When the (100) surface of Zn3Se2Te in I-4m2 (8.2 Å film) is calculated with DFT-LDA (remark: doubtful: it includes the strain energy of another functional's geometry), the surface energy is 0.45 J/m2.

When the (010) surface of monoclinic InAl3P2As2 in Cm, no. 8 (film thickness 6.0 Å) is calculated with r²SCAN+D3(BJ), the surface energy is 1.05 J/m2.

When the (010) surface of CaPdGe in P21/c (11.4 Å film) is calculated with hybrid DFT (HSE06) (remark: doubtful: it includes the strain energy of another functional's geometry), the surface energy is 1.08 J/m2.

We ran DFT (r2SCAN) on the (111) surface of cubic manganese rhodium boride (Mn2Rh6B) in Fm-3m, no. 225 (film thickness 17.9 Å) and found that its surface energy is 2.05 J/m2.

When the (101) surface of tetragonal VCr2Mn3 intermetallic in P4/mmm, no. 123 (film thickness 8.0 Å) is calculated with DFT (PBEsol), the surface energy is 3.63 J/m2.

When the (11-20) surface of Li2BaSrBi2 in P-3m1 (7.4 Å film) is calculated with hybrid DFT (HSE06), the surface energy is 0.62 J/m2.

We ran GAM on the (100) surface of tetragonal Sc4SiTe3 in I4/mmm, no. 139 (film thickness 14.2 Å) (remark: doubtful: it includes the strain energy of another functional's geometry) and found that its surface energy is 0.23 J/m2.

We ran hybrid DFT (HSE06) on the (10-10) surface of Mo2CoNi2Si4 in P-3m1 (6.5 Å film) (remark: doubtful: it includes the strain energy of another functional's geometry) and found that its surface energy is 1.93 J/m2.

We ran DFT (r2SCAN) on the (101) surface of tetragonal chromium boride (Cr3B2) in P4/mbm, no. 127 (film thickness 7.6 Å) (remark: doubtful: it includes the strain energy of another functional's geometry) and found that its surface energy is 3.82 J/m2.

We ran DFT (r2SCAN) on the (10-10) surface of rhombohedral yttrium(II) oxide in R-3m, no. 166 (film thickness 10.3 Å) and found that its surface energy is 1.05 J/m2.

When the (11-20) surface of rhombohedral TiTaCN in R3m, no. 160 (film thickness 4.6 Å) is calculated with DFT (r2SCAN), the surface energy is 3.30 J/m2.

When the (100) surface of tetragonal barium manganese rhodium phosphide (BaMnRhP2) in I-4m2, no. 119 (film thickness 3.9 Å) is calculated with MACE-MPA-0 (machine-learned potential), the surface energy is 1.02 J/m2.

When the (110) surface of tetragonal tin molybdenum oxide (SnMoO4) in I41md, no. 109 (film thickness 4.7 Å) is calculated with DFT (PBEsol) (remark: not the ground state), the surface energy is 0.23 J/m2.

We ran hybrid DFT (HSE06) on the (11-20) surface of rhombohedral rubidium niobium chloride (RbNbCl6) in R-3m, no. 166 (film thickness 19.2 Å) and found that its surface energy is 0.01 J/m2.

When the (10-11) surface of trigonal lanthanum aluminum carbide (LaAl2C2) in P-3m1, no. 164 (film thickness 5.5 Å) is calculated with DFT (r2SCAN), the surface energy is 1.31 J/m2.

We ran PET-OMat-S (machine-learned potential) on the (100) surface of monoclinic Fe3Pt2Ni intermetallic in C2/m, no. 12 (film thickness 19.2 Å) and found that its surface energy is 1.49 J/m2.

We ran SevenNet-0 (machine-learned potential) on the (110) surface of MnPd8 in I4/mmm (11.6 Å film) and found that its surface energy is 1.13 J/m2.

We ran optB86b-vdW on the (11-20) surface of NiAuSnSb in P3m1 (4.1 Å film) (remark: doubtful: it includes the strain energy of another functional's geometry) and found that its surface energy is 0.87 J/m2.

When the (010) surface of Sr3InAlSi2 in Imm2 (7.2 Å film) is calculated with hybrid DFT (HSE06) (remark: doubtful: it includes the strain energy of another functional's geometry), the surface energy is 0.84 J/m2.

When the (001) surface of orthorhombic V11Mo intermetallic in Immm, no. 71 (film thickness 12.6 Å) is calculated with DFT (PBEsol), the surface energy is 2.80 J/m2.

When the (110) surface of tetragonal La2ScAg intermetallic in P4mm, no. 99 (film thickness 10.0 Å) is calculated with PET-OMAD-S (machine-learned potential), the surface energy is 0.73 J/m2.

When the (001) surface of orthorhombic V3CrMn intermetallic in Cmcm, no. 63 (film thickness 8.1 Å) is calculated with hybrid DFT (HSE06) (remark: doubtful: it includes the strain energy of another functional's geometry), the surface energy is 3.32 J/m2.

When the (11-20) surface of trigonal zirconium niobium aluminum carbide (Zr3NbAl2C2) in P3m1, no. 156 (film thickness 4.8 Å) is calculated with PET-OMAD-S (machine-learned potential), the surface energy is 2.27 J/m2.

We ran DFT-LDA on the (010) surface of monoclinic magnesium cadmium telluride (MgCd3Te4) in Cm, no. 8 (film thickness 11.5 Å) (remark: doubtful: it includes the strain energy of another functional's geometry) and found that its surface energy is 0.36 J/m2.

When the (10-10) surface of hexagonal magnesium nickel indium germanide (Mg3NiIn3Ge2) in P-62m, no. 189 (film thickness 12.5 Å) is calculated with hybrid DFT (HSE06) (remark: doubtful: it includes the strain energy of another functional's geometry), the surface energy is 0.59 J/m2.

When the (10-10) surface of hexagonal titanium rhodium phosphide (TiRhP) in P-62m, no. 189 (film thickness 16.2 Å) is calculated with DFT (PBEsol), the surface energy is 2.55 J/m2.

When the (100) surface of monoclinic yttrium hafnium zirconium nitride (YHf2Zr3N6) in C2/m, no. 12 (film thickness 20.6 Å) is calculated with DFT (r2SCAN), the surface energy is 1.69 J/m2.

When the (11-20) surface of hexagonal scandium nitride (Sc2N) in P63mc, no. 186 (film thickness 8.0 Å) is calculated with hybrid DFT (HSE06) (remark: doubtful: it includes the strain energy of another functional's geometry), the surface energy is 1.70 J/m2.

We ran DFT (r2SCAN) on the (100) surface of tetragonal hafnium platinum silicide (Hf2PtSi2) in P4/mbm, no. 127 (film thickness 12.6 Å) and found that its surface energy is 2.01 J/m2.

When the (101) surface of Ba2Sr4Bi3O2 in I4/mmm (9.9 Å film) is calculated with HSEsol (remark: doubtful: it includes the strain energy of another functional's geometry), the surface energy is 0.57 J/m2.

When the (10-11) surface of rhombohedral MgRh2Bi4 intermetallic in R-3m, no. 166 (film thickness 11.6 Å) is calculated with rev-vdW-DF2 (remark: doubtful: it includes the strain energy of another functional's geometry), the surface energy is 0.76 J/m2.

When the (10-10) surface of hexagonal scandium cobalt indium germanide (Sc3CoIn3Ge2) in P-62m, no. 189 (film thickness 6.1 Å) is calculated with hybrid DFT (HSE06) (remark: doubtful: it includes the strain energy of another functional's geometry), the surface energy is 1.10 J/m2.